DFT results

formula, space group, case, theory, remark, result
Y5Si3N9, Cmce, (100) surface, r2SCAN meta-GGA, may be polar, γ_surf 1.63 J/m^2
MgHgO2, "R-3m, #166", -, r2SCAN meta-GGA, -, ρ_calc 8.00 g/cc; E_compound − E_competing phases -2 meV/atom; cohesive energy 3.65 eV atom⁻¹
Fe3Ni, "P4/mmm, #123", (103) face, r2SCAN meta-GGA, -, γ_surf 2.45 J/m^2
CsFeAl2F9, "C2/c, #15", -, HSE06 hybrid DFT, -, computed band gap 4.51 eV
RbK3Hg4Sb4Te10Se2, "Pm, #6", -, G0W0 with spin-orbit coupling, -, computed band gap 1.63 eV
HfVN3, "C2/c, #15", -, r2SCAN meta-GGA, -, total magnetic moment per atom 0.00 Bohr magnetons per atom
NaMg5B10C2, "Amm2, #38", -, r2SCAN meta-GGA, -, total magnetic moment per atom 0.00 Bohr magnetons per atom
Mg2HgCdS4, "I-42m, #121", (001) face, r2SCAN meta-GGA, -, γ_surf 0.48 J/m^2
PbDyBi3Si3O13, "P-3, #147", -, r2SCAN meta-GGA, -, heat of formation -2.40 eV atom⁻¹
CoTaO4, "P-42_1m, #113", -, HSE06 hybrid DFT, -, computed band gap 3.55 eV
CaCoAl4As2, "R-3m, #166", -, r2SCAN meta-GGA, -, heat of formation -0.69 eV atom⁻¹
Ti3NbCu2, "P4mm, #99", -, r2SCAN meta-GGA, -, heat of formation -0.05 eV atom⁻¹